| Compound | Symmetry | Method | Result |
|---|---|---|---|
| SnSi5GeC5 | Cm | PBEsol | energy of mixing from SnSi5Ge6 and SnSi5C6 in the Cm structure 225.7 meV/atom |
| Li4Al3GaO8 | P1 | PBEsol | volume 10 Å³/atom |